* bare GaN(10-10), reacted SiHCl3 (split into Cl2HSi (on Ga and N) and Cl (on Ga)), coverage 1.01 per nm²: r2SCAN on r2SCAN+rVV10 geometries (remark: other products may be lower) change in the vacuum energy level from the adsorbate-free to the adsorbate-covered surface 0.29 eV